Formula  Symmetry  Functional  Electronic band gap at the r2SCAN level without SOC [eV]
FrGa9Rb2  I-4m2  r2SCAN meta-GGA  0.36
AlBiHf2Ni2  I-42d  r2SCAN meta-GGA  0.55
NaLaTi2O6 (sodium lanthanum titanate)  Pmn21  r2SCAN meta-GGA  2.58
KGa(SeO3)2  Pnma  r2SCAN meta-GGA  4.15